Computed values

RPBE ΔSCF on r2SCAN+rVV10 geometries run on clean (100) facet of the cubic polymorph of TaN (distorted structure), surface Ta atom (bonded to 5 N, and to O of the adsorbate; 0.6 Å below the adsorbate-free surface's top heavy atom; one of 2 alike) beside intact adsorbed HCOOH, adsorption density 0.65 nm⁻² (remark: its lab check passed, but had no case like this; the thin slab distorts; the surface is metastable, as it has a lower form; the slab is probably too thin, so it may be 0.4 eV off; at best metastable, as a reacted form is lower) finished: Ta 4f7/2 core-level shift with respect to the substrate line = -0.18 eV